polar orthorhombic (Pca21) HfO2 with Al on 6.25% of the cation sites and W on 3.12% of the cation sites, stress-free, one quasi-random Hf29Al2WO64 cell, single domain, axis 1 the long one and 3 along the polarization as counted from fluorite by r2SCAN+rVV10 → clamped-ion piezoelectric constant e33 0.58 C/m², internal-strain part of the piezoelectric constant e33 -2.30 C/m², clamped-ion elastic constant C33 463 GPa
reaction Ir(MeCp)(cod)* + O* → Ir(cyclo[C(CH2)CHCHCHCH])(cod)* + OH* on Ir(211) precovered with 7.7 O per nm², 1.82 nm² cell, cod: 1,5-cyclooctadiene by optB88-vdW//rev-vdW-DF2 (remark: the same calculation in rev-vdW-DF2 missed its lab check on clean surfaces' barriers; it binds differently on the clean surface; the clean surface's cell may differ in width) → energy of the transition state less that on the clean surface, both relative to the gas 2.54 eV
ordered Hf₀.₅Zr₀.₅O₂ (#7), Au_Hf defect, polar orthorhombic phase, Hf and Zr in alternate (001) planes, charge -2, spin 1/2, about C1 symmetry, nucleus: Au with 4 O at 2.09 to 2.24 Å, part of the defect and with the most spin by HSE06 (remark: transition-metal guests' couplings missed their lab check; the orbital term is left out, and may be large) → isotropic ¹⁹⁷Au hyperfine coupling a -201 MHz, axial ¹⁹⁷Au hyperfine coupling b (A∥ = a + 2b) -26.0 MHz
(N₂)_i in amorphous In–Ga–Zn–O (In:Ga:Zn = 4:2:3) by r2SCAN (remark: a learned potential made the glass; not checked against measurements; a lower hop is often missed; one hop doesn't show how mobile it is) → standard deviation over sites beside voids of the lowest single-hop barrier (charge 0, N2 moves to another place) 0.58 eV
reaction Al(N(CH3)2)2(CH3O)* → Al(N(CH3)2)(CH3O)* + N(CH3)2* on Al-terminated D023-ZrAl3(110) by RPBE//rev-vdW-DF2 → activation barrier from the adsorbed reactant 0.64 eV, energy of the transition state relative to the gas-phase reactant -1.13 eV
clean Ta(110) single-crystal surface, ordered monolayer of the carboxylic acid C19H38O2 (R-COOH → RCOO* + ½ H2, R = octadecyl), grafting density 3.72 molecules/nm², 2 per simulation cell by optB88-vdW on rev-vdW-DF2 geometries (remark: this kind of calculation missed its lab check; such changes were mostly too negative; noisy by about 0.05 eV; a carboxylate has bent over, and binds through its carbon too) → change in work function on coating -1.26 eV
reaction NH* → H* + N* on Al/Ni-terminated NiAl(110) precovered with 7.5 Al(CH3) per nm², periodic surface cell of 0.94 square nanometres by RPBE//rev-vdW-DF2 (remark: not checked against measurements; an adsorbed state may be short-lived) → reaction energy (each species adsorbed separately) 0.81 eV
reaction Ru(CH3NC(CH3)NCH2)(Me-amd)(CO)2* → Ru(Me-amd)(CO)2* + CH3NC(CH3)NCH2* on Al/Ru-terminated RuAl(110), Me-amd: N,N'-dimethylacetamidinate by rev-vdW-DF2 (remark: the barrier may be far too high, as the path may not begin at the reactant's lowest pose) → Ru-N distance in the transition state (breaking bond) 3.28 Å, magnitude of the transition state's imaginary frequency (rigid slab) 60 cm-1, net Bader charge on the adsorbate in the transition state -2.04 e, zero-point correction to the forward barrier 0.03 eV
amorphous multicomponent oxide with In, Ga and Zn cations in a mole ratio of 1:3:6, O atom (bonded to 4 Zn; 3.59 Å from the defect) at an O vacancy holding one H (charge +1; as H on metal; the missing O was bonded to 1 Ga and 3 Zn; nearest metals Zn at 1.7 Å, Zn at 2.1 Å, Ga at 2.7 Å, Zn at 2.7 Å and Ga at 3.5 Å) by r2SCAN (remark: not checked against measurements; a learned potential made the glass; without the cell's charged background, about 0.2 eV higher per unit of positive charge; with the core hole its sign may differ) → initial-state O 1s binding-energy shift (relative to its element's mean in the defect-free film) 0.18 eV, initial-state O 1s binding-energy shift (relative to the same atom without the defect) -0.04 eV
ordered Ga₀.₁₂₅Al₀.₈₇₅N (Cm), Bi dopant on an Al site, chemically ordered alloy, 4b position with a first shell of 4 N at a mean radius of 1.89 Å, each μ fixed at its elemental-phase value by HSE06 (remark: not checked against measurements) → formation energy with Fermi level at valence band top (charge -2) 17.37 eV
fluorinated (1̄11) surface of monoclinic HfO₂ with 18.3 F atoms per nm², surface Hf atom (bonded to 4 F and 4 O; 2.2 Å below the adsorbate-free surface's top heavy atom) beside intact adsorbed ZnEt2, adsorbed at an areal density of 0.76/nm² by r2SCAN ΔSCF on r2SCAN+rVV10 geometries (remark: its lab check passed, but had no case like this; the surface is metastable, as it has a lower form; its calibration, in a metal, may not carry over; a bond of the surface opens; less sure, as electrons probably drifted into a level that the hole pulls down; less sure for a transition metal in a compound) → core-level Hf 4f7/2 binding energy (from the vacuum level of the adsorbate-free surface, calibrated to one measured line) 24.77 eV
Mo₃Si (#223), freestanding 0.92-nm-thick (100)-oriented thin film, slab of 7 atomic layers ending in molybdenum/silicon planes on both sides by PBEsol on rescaled r2SCAN geometries (remark: not checked against measurements) → excess energy over the bulk crystal (0 K, surplus atoms referred to diamond Si) 0.502 eV/atom, excess energy per nominal surface area (0 K, surplus atoms referred to diamond Si) 2.56 J/m²
gaseous SnH3(CF3), name: trihydrido(trifluoromethyl)tin by binary-encounter-Bethe (BEB) theory on G0W0 levels//ωB97X-D3(BJ) (remark: not checked against measurements) → total electron-impact ionization cross section at 100 eV 9.63 Å², total electron-impact ionization cross section at 200 eV 8.16 Å², total electron-impact ionization cross section at 500 eV 5.09 Å², total electron-impact ionization cross section at 1000 eV 3.17 Å²
C vacancy near the interface of SiO₂ on the (11̄00) face of 4H-SiC, site coordinated to 4 Si in the 4H-SiC layer, at a distance of 5.6 Å from interface 1 by r2SCAN (remark: one site in one model; the same calculation in HSE06 missed its lab check) → transition level above valence band of 4H-SiC (-1/-2) 2.37 eV
SiO2 (P42/mnm), rutile-type structure, in tension along [110], other stresses relaxed by r2SCAN (remark: past the first instability in r2SCAN) → lowest phonon frequency (over a small supercell's wavevectors without the translations, negative if imaginary, at 5% tensile strain) -1.45 THz, lowest phonon frequency (over a small supercell's wavevectors without the translations, negative if imaginary, at 7.5% tensile strain) -7.63 THz, lowest phonon frequency (over a small supercell's wavevectors without the translations, negative if imaginary, at 12.5% tensile strain) -11.17 THz
O_i near the SiO₂/Si-strained Si₀.₅Ge₀.₅(001) interface, 1.0 Å into the Si0.5Ge0.5 from interface 2, bonded to 2 Si at charge 0 by HSE06 (remark: one site in one model; shallow levels aren't counted) → stable charge across the gap of Si0.5Ge0.5 0.00 e